First-principles data

| formula | case | method | remark | photon energy at which the O K-edge absorption cross section first reaches 0.25 Mb [eV] | O K-edge XAS centroid (528–548 eV) [eV] | position of the 1st of 2 absorption peaks at the O K edge [eV] | O K-edge XAS peak position (peak 2 of 2) [eV] |
|---|---|---|---|---|---|---|---|
| a-InGaZnO4 model prepared by cooling at 270 K/ps | O atom (neighbours Ga at 1.88 Å (which has 4 O), In at 2.08 Å (5 O), Zn at 2.28 Å (5 O), In at 2.36 Å (6 O)), quenched sample no. 7, free of defects, convolved with a 1 eV broadening function, energies calibrated on the observed peak of ZnO | r2SCAN with half a core hole | such values missed their lab check; a learned potential made the glass | 531.55 | 538.62 | 533.8 | 536.9 |